compound & symmetry & case & theory & remark & highest-frequency Γ mode without LO–TO splitting [cm^-1] \\
\hline
PtNiAl2 & I-4m2 & - & SevenNet-0 (machine-learned potential) & without LO-TO splitting & 305 \\
monoclinic intermetallic NbV2Mo3 & C2/m & - & r2SCAN & without LO-TO splitting & 273 \\
cubic lithium calcium cobalt hydride LiCaCoH6 & F-43m & +2% (110) biaxial strain & PBEsol & without LO-TO splitting & 1879 \\
tetragonal europium iron germanide EuFeGe3 & I4mm & - & HSE06 & doubtful; without LO-TO splitting & 236 \\
tetragonal ruthenium nickel germanide RuNiGe & P4/nmm & - & PBEsol & without LO-TO splitting & 286 \\
tetragonal B2 La1 Mo2 N2 Y1 & P4mm & - & PBEsol & without LO-TO splitting & 1083 \\
V3Ir5 & Amm2 & - & r2SCAN & without LO-TO splitting & 284 \\
orthorhombic intermetallic TiMo5 & Cmmm & - & PET-OMat-S (machine-learned potential) & without LO-TO splitting & 272 \\